DFT results

- Co6Ni3Ir in P21/m: r²SCAN magnetic moment 1.4 μB per atom
- beta-gallium(III) selenide: GW (G0W0 from r²SCAN) theoretical least direct gap 2.45 eV, quasiparticle weight at valence top 0.76, quasiparticle weight at conduction bottom 0.79, theoretical band gap with spin-orbit coupling 2.41 eV, theoretical least direct gap with spin-orbit coupling 2.41 eV; vs experiment: band gap 1.98 eV (β, 300 K, electrical), band gap 2.04 eV (β, 77 K, indirect, electroabsorption)
- tetragonal Ca2PtGa12 in P4/mmm: r²SCAN permittivity at 633 nm (ε1) 1.6, permittivity at 633 nm (ε2) 28
- monoclinic CaMgB6O8(OH)6·3H2O in P2/c: r²SCAN + SOC valence spin splitting 0.00 meV, valence spin splitting coefficient α 0.00 eV Å, conduction spin splitting 0.00 meV, conduction spin splitting coefficient α 0.00 eV Å
- orthorhombic Pr2Zn3Ge6 in Cmcm: r²SCAN elastic constant (C11) 150 GPa, elastic constant (C12) 45.8 GPa, elastic constant (C13) 43.3 GPa, elastic constant (C22) 150 GPa, elastic constant (C23) 47.0 GPa, elastic constant (C33) 152 GPa
- hexagonal ScPd5 in P-62m: r²SCAN electrons per atom (filled shells, Sc 3d) 1.6, band centre from the Fermi level (filled shells, Sc 3d) -2.66 eV, electrons per atom (filled shells, Pd 4d) 9.4, band centre from the Fermi level (filled shells, Pd 4d) -2.64 eV
- Pt2Mo-type MoNi2: r²SCAN mean Bader charge (Mo) 0.62 e, mean Bader charge (Ni) -0.31 e
- tetragonal RuPd3Al4 in P4/mmm: r²SCAN bulk modulus 182 GPa
- Ti6In2N in P-3m1: r²SCAN formation energy -0.7 eV per atom
- orthorhombic samarium metaphosphate (SmP3O9) in C222_1: r²SCAN electrons per atom (filled shells, Sm 5d) 1.1, band centre from the valence band top (filled shells, Sm 5d) -3.74 eV, electrons per atom (filled shells, P 3p) 1.1, band centre from the valence band top (filled shells, P 3p) -5.90 eV, electrons per atom (filled shells, O 2p) 5.0, band centre from the valence band top (filled shells, O 2p) -3.02 eV
- tetragonal GaSn2Sb in I-42d, 119Sn nuclear gamma resonance (NGR) spectrum: r²SCAN+rVV10 isomer shift against CaSnO3 or SnO2 (Sn) 2.11 mm/s, quadrupole splitting (Sn) 2.03 mm/s, field gradient Vzz (Sn) -23.3 ×10²¹ V/m², field gradient's asymmetry (Sn) 0.56
- orthorhombic RhPt3In in Cmcm: r²SCAN formation energy -0.3 eV per atom
- Li2ZnSnSe4 in Pc: r²SCAN band centre from the valence band top (filled shells, Se 4p) -1.71 eV
- orthorhombic Tl2Ag2SnTe4 in Fmm2: r²SCAN+rVV10 distance to the next valence band 0.21 eV
- triclinic K2AgCr2O8·2H2O in P-1: HSE06 theoretical band gap 2.3 eV
- orthorhombic LiLaGe2 in Pnma: r²SCAN bulk modulus 58 GPa
- monoclinic Sr3PtAg in P2_1/c: r²SCAN nearest neighbours (Pt–Pt) 2.88 Å, nearest neighbours (Ag–Ag) 2.91 Å, nearest neighbours (Sr–Pt) 3.04 Å
- orthorhombic Fr2TlF3 in Cmcm: r²SCAN volume 27 Å³ per atom
- orthorhombic ordered Ta1.5Nb0.5Os in Cmmm: r²SCAN theoretical band gap with spin-orbit coupling 0.00 eV
- orthorhombic Hg5O4Br2 in Ibam: r²SCAN shear modulus 14.2 GPa, Young's modulus 39.2 GPa, Poisson ratio 0.38, density 9.26 g/cm³, hydrostatic bulk modulus 51.9 GPa, universal anisotropy index 1.0
- tetragonal CaY2Al2 in P4/mbm: r²SCAN volume 27 Å³ per atom
- trigonal Ti10AuSn6 in P-31m: r²SCAN site moments (Sn) -0.03 μB
- tetragonal Rh2TiGa in I4/mmm: r²SCAN elastic constant (C11) 314 GPa, elastic constant (C12) 169 GPa, elastic constant (C13) 170 GPa, elastic constant (C33) 310 GPa, elastic constant (C44) 108 GPa, elastic constant (C66) 152 GPa
- monoclinic Sc4Au2In5 in P2/m: r²SCAN absorption of a small sphere in water (400 to 700 nm) 17 μm²/μm³, absorption of a small sphere in water (700 to 1350 nm) 5.5 μm²/μm³
- tetragonal Mg30ZnNbO32 in P4/mmm: r²SCAN electrons per atom (filled shells, Zn 3d) 9.9, band centre from the valence band top (filled shells, Zn 3d) -7.91 eV, electrons per atom (filled shells, Nb 4d) 3.9, band centre from the valence band top (filled shells, Nb 4d) -2.25 eV, electrons per atom (filled shells, O 2p) 5.5, band centre from the valence band top (filled shells, O 2p) -5.90 eV
- triclinic Ge3(PO4)F3 in P1: r²SCAN elastic constant (C11) 53.0 GPa, elastic constant (C12) 7.0 GPa, elastic constant (C13) 2.7 GPa, elastic constant (C22) 19.4 GPa, elastic constant (C23) 9.2 GPa, elastic constant (C33) 25.1 GPa
- monoclinic Rb2K2RhO4 in C2/m: r²SCAN shifted to the HSE06 gap refractive index at long wavelengths 1.92, electronic permittivity 3.69, refractive index at 589 nm 2.05, birefringence at long wavelengths 0.395, birefringence at 589 nm 0.539, onset of direct absorption at 1 per μm 2.60 eV
- monoclinic Cu2PdO4 in C2/m: r²SCAN+U volume 11 Å³ per atom
- monoclinic RbCl4F in C2/c: r²SCAN+rVV10 formation energy -1.1 eV per atom
- rhombohedral SrCa3(CO3)4 in R32: r²SCAN distance to the next valence band 0.14 eV
- tetragonal Ca2AgGa4Al3 in P-4m2: r²SCAN nearest neighbours (Ga–Al) 2.49 Å, nearest neighbours (Ag–Ga) 2.63 Å, nearest neighbours (Ca–Ga) 3.24 Å
- Zr6Pd5Au in C2/m: r²SCAN absorption of a small sphere in water (400 to 700 nm) 23 μm²/μm³, absorption of a small sphere in water (700 to 1350 nm) 4.7 μm²/μm³